Computed values

With rev-vdW-DF2, we obtain for the NiSi(010) slab with one Zn atom substituted at the Si site 3.3 Å below its Ni/Si-terminated surface (axes chosen so that b < a < c) a signed vertical distance of Zn above the clean slab's top atoms of -3.27 angstrom, an off-center displacement of Zn of 0.08 angstrom, a distance between Zn and the closest Ni atom of 2.39 angstrom, a distance between Zn and the closest Si atom of 2.67 angstrom, a Bader effective charge of Zn of 0.28 e and a maximum host-atom displacement of 0.18 angstrom.
Calculations on the TiSi(210) slab with one Zn atom substituted at the Ti site 0.8 Å below its Si/Ti-terminated surface (in the b < c < a setting) with rev-vdW-DF2 yield a signed vertical distance of Zn above the clean slab's top atoms of -0.45 angstrom, an off-center displacement of Zn of 0.40 angstrom, a distance between Zn and the closest Si atom of 2.59 angstrom, a distance between Zn and the closest Ti atom of 3.10 angstrom, a Bader effective charge of Zn of 0.22 e and a maximum host-atom displacement of 0.11 angstrom.